{"formula": "H at an interstitial site in amorphous In-Ga-Zn oxide (In:Ga:Zn = 1:3:2 at. ratio)", "case": "mean over 3 sites with 1×In + 1×Ga around each", "xc": "HSE06", "remark": "a learned potential made the glass; not checked against measurements; in r2SCAN it would probably ionise first at some sites", "lowest E_m for one H jump from metal to metal, charge -1 [eV]": 1.13}
{"formula": "amorphous In-Ga-Zn-O (In:Ga:Zn = 4:1:1)", "case": "In atom (with a share of the trapped electrons; neighbours O at 2.13, 2.21, 2.28 and 2.31 Å; nearest metal Ga at 2.60 Å; 1.92 Å from the defect) at an O vacancy with one H 3.2 Å away (charge -1; as H on metal; the missing O was bonded to 2 In, 1 Ga and 1 Zn; the metals nearest to the vacant site are Ga at 1.5 Å, In at 1.9 Å, In at 2.1 Å, Ga at 3.7 Å and In at 3.8 Å)", "xc": "LAK ΔSCF on r2SCAN geometries", "remark": "not checked against measurements; a learned potential made the glass; it may ionize in a larger cell; metals trap two of the electrons, and in HSE06 such forms are almost never as stable as charge +1; includes a lasting rearrangement of the glass; without the cell's charged background, about 0.2 eV higher per unit of positive charge", "In 3d core-level binding energy shift relative to the In average in the defect-free film [eV]": -0.18}
{"formula": "polar orthorhombic (Pca21) Hf0.25Zr0.75O2 with Y on 6.25% of the cation sites and compensating vacancies on 1.56% of the O sites", "case": "stress-free, one quasi-random Zr23Hf7Y2O63 cell", "xc": "r²SCAN", "remark": "not checked against measurements", "direction-averaged optical permittivity": 4.87}
{"formula": "gaseous Zr(vinyl)(NMe2)3⁻", "case": "doublet, anion of: tris(dimethylamido)(vinyl)zirconium", "xc": "ωB97X-D3(BJ)", "remark": "the ion is at best metastable", "distance from the zirconium centre to a ligand carbon atom [Å]": 2.143, "shortest centre–ligand Zr–N bond distance [Å]": 2.108, "longest Zr–N distance from the central atom to a ligand [Å]": 2.117, "smallest ∠(C–Zr–N) [deg]": 108, "maximum C-Zr-N angle [deg]": 117, "smallest angle subtended at zirconium by two bonded nitrogen atoms [deg]": 107}
{"formula": "rearranged form of amorphous HfO2 with F, then modified (added HF: 1.7 per nm²)", "case": "recoil ejection of HfF5 from the surface, outward normal recoil on the HfF5 moiety as a whole, bridging ligands shared with neighbours included, surface coordination 1 Hf-O/4 F-Hf, Hf 1.84 Å down from the highest atom, 1.19 nm² surface cell, 0 K", "xc": "r²SCAN", "remark": "a learned potential made the glass; on a coarse k-mesh that may miss the band edges", "theoretical initial band gap of the slab (before the kick) [eV]": 4.36}
{"formula": "amorphous In-Ga-Zn oxide (In:Ga:Zn = 3:1:1)", "case": "Zn atom (bonded to 4 O; 2.81 Å from the defect) at interstitial H (charge +1; as a hydroxyl; nearest metals Ga at 2.4 Å, In at 2.6 Å, In at 2.7 Å, Zn at 2.8 Å and In at 3.0 Å)", "xc": "r²SCAN", "remark": "not checked against measurements; a learned potential made the glass; without the cell's charged background, about 0.2 eV higher per unit of positive charge; with the core hole its sign may differ", "initial-state ΔBE(Zn 1s) vs. the Zn mean in the defect-free film [eV]": -0.31, "Zn 1s binding energy shift in the initial-state approximation, relative to the same atom without the defect [eV]": 0.17}
{"formula": "a-InGaO (In:Ga = 1:1)", "case": "Ga atom (bonded to 5 O; to 6 O without the defect; 3.30 Å from the defect) at interstitial H (charge +1; as a hydroxyl; nearest metals Ga at 2.3 Å, Ga at 2.5 Å, In at 2.7 Å, In at 2.8 Å and Ga at 3.3 Å)", "xc": "LAK on r2SCAN geometries", "remark": "such values missed their lab check; a learned potential made the glass; includes a lasting rearrangement of the glass; the sign means little, as η is near 1", "⁷¹Ga C_Q [MHz]": -20.4}
{"formula": "anatase TiO2(001) hydroxylated to 4.7 terminal OH groups/nm²", "case": "B atom (bonded to 3 F, and to O of the surface) of intact adsorbed BF3, adsorbed at an areal density of 0.78/nm²", "xc": "PBEsol ΔSCF on r2SCAN+rVV10 geometries", "remark": "not checked against measurements; the real surface's full reconstruction is left out", "B 1s binding energy shift relative to B bonded to 3 F in gas-phase BF3 [eV]": -3.62}
{"formula": "α-Al2O3", "case": "Os substituting for Al (Os_{Al}), charge +2, spin 3/2, about C3 symmetry, nucleus: O with 4 Al at 1.79 to 1.98 Å, 3.81 Å from the atom with the most spin, mean of 3 alike", "xc": "DD-PBE0 on HSE06 geometries", "isotropic ¹⁷O HFCC [MHz]": -1.09, "A_dip(¹⁷O) (A∥ = A_iso + 2A_dip) [MHz]": -0.43, "¹⁷O quadrupolar coupling constant C_Q [MHz]": 2.27, "Voronoi spin population of the atom [electrons]": 0.004}
{"formula": "amorphous InGaZnO4 of low density (5.24 g/cm³)", "case": "Zn atom (bonded to 4 O; 3.09 Å from the defect) at an O vacancy with one H 2.4 Å away (charge -1; as H on metal; the missing O was bonded to 1 Ga and 2 Zn; the metals nearest to the vacant site are Zn at 1.5 Å, Ga at 1.6 Å, Zn at 1.6 Å, Zn at 3.5 Å and Ga at 3.6 Å)", "xc": "r²SCAN", "remark": "not checked against measurements; a learned potential made the glass; metals trap two of the electrons, and in HSE06 such forms are almost never as stable as charge +1; without the cell's charged background, about 0.2 eV higher per unit of positive charge; with the core hole its sign may differ", "initial-state ΔBE(Zn 1s) vs. the Zn mean in the defect-free film [eV]": -0.22, "Zn 1s binding energy shift in the initial-state approximation, relative to the same atom without the defect [eV]": 0.08}
{"formula": "gaseous MoCp(OMe)", "case": "name: (cyclopentadienyl)(methoxo)molybdenum", "xc": "binary-encounter-Bethe (BEB) theory on G0W0 levels//ωB97X-D3(BJ)", "remark": "not checked against measurements", "electron collisional ionisation rate coefficient in a Maxwellian plasma with kT_e = 2 eV [m³/s]": 2.5e-15, "electron collisional ionisation rate coefficient in a Maxwellian plasma with kT_e = 3 eV [m³/s]": 1.2e-14, "electron collisional ionisation rate coefficient in a Maxwellian plasma with kT_e = 5 eV [m³/s]": 5.1e-14, "electron collisional ionisation rate coefficient in a Maxwellian plasma with kT_e = 10 eV [m³/s]": 2e-13}
{"formula": "α-cristobalite SiO2(101) with 4.9 single silanols per nm²", "case": "band of the antisymmetric C-H stretch of CH3 bonded to C (2 modes per cell) at the reacting site after the step O-SiMe3* + ZnEt2 → O-ZnEt* + SiMe3Et (earlier: SiMe3(NMe2) binds at O-H and loses NMe2 as HNMe2), 1.6 nm² cell", "xc": "r2SCAN+rVV10", "remark": "such values missed their lab check in r2SCAN+rVV10; the product may have lower forms", "ν̃_harm of the band's lowest-wavenumber component [1/cm]": 3060, "ω_harm (highest mode of the band) [1/cm]": 3092, "ω_harm for an E-field along the surface normal [1/cm]": 3060, "ν̃_harm for in-plane polarised light [1/cm]": 3087}